Calculated properties

Formula, Functional, Ec − EF at the interface [eV], expt.
Cu(001) on GaN(10−10) (wurtzite structure), r2SCAN+rVV10 with HSE06 band edges, 1.47, "Cu on GaN: Schottky barrier for electrons 1.15 eV (film, 5e+17 carriers per cm³, 298 K, n-type, sputtered Cu, ideality factor 1.2, I-V)"
CuAu(101)/Ta3N5(011) stack, r2SCAN+rVV10 with HSE06 band edges, 0.14, -